Q: What does LAK give for hexagonal Os7Re [P-6m2, hexagonal]?
A: The density of states within about 0.4 eV of the Fermi energy is 0.520 states/eV per atom.

Q: What does MS0 give for tetragonal AlLuY2O [P4/mmm, tetragonal] (at 10 GPa)?
A: The density of states within about 0.2 eV of the Fermi energy is 0.521 states/eV per atom.